Simulation summary

crystal & system & method & remark & XPS chemical shift of Hf 4f7/2 from the substrate component [eV] \\
\hline
clean monoclinic HfO$_{2}$($\bar{1}$11) surface & surface Hf atom (bonded to 6 O, and to C of the adsorbate; 1.4 Å below the adsorbate-free surface's top heavy atom) beside intact adsorbed Pt(MeCp)Me3, coverage 0.76 per nm² & HSE06 ΔSCF on r2SCAN+rVV10 geometries & its lab check passed, but had no case like this; less sure for a transition metal in a compound & 0.12 \\